Calculations on rhombohedral ordered Mg0.5Zn0.5O (R-3m) (+3% biaxial strain in the (0001) plane) with PBE+D3(BJ) yield a volume of 10 Å³/atom.